Pbcn-phase HfO$_2$ with Ca substituting 3.12% of the cations, compensated by O vacancies at 1.56% of O sites, lattice-matched to the polar phase's (111) plane under +3% biaxial strain, own minimum-energy orientation, cation disorder from a single Hf$_{31}$CaO$_{63}$ SQS by r2SCAN+rVV10 -> mean net Bader charge of Ca 1.59 e, mean net Bader charge of Hf 2.73 e, mean net Bader charge of O -1.37 e
antipolar orthorhombic (Pbca) ZrO2 with Ca on 3.12% of the cation sites and compensating vacancies on 1.56% of the O sites, clamped to the polar phase's (111) plane at -1% biaxial strain, in its own lowest orientation, one quasi-random Zr31CaO63 cell by r2SCAN+rVV10 -> mean net Bader charge of Ca 1.58 e, mean net Bader charge of Zr 2.69 e, mean net Bader charge of O -1.35 e